Calculated properties

Crystal  Symmetry  Case  Theory  Remark  m_h* (harmonic average over directions) [m0]
SnMg3Si2O8  C2/m  -  PBEsol+U  -  2.396
Zn3Mg4O7  R-3m  at 8 gigapascals  LAK  -  1.282
GaK6BAs4  C2  -  vdW-DF-C09  -  1.317
orthorhombic BTO  -  -  PBEsol  doubtful  1.193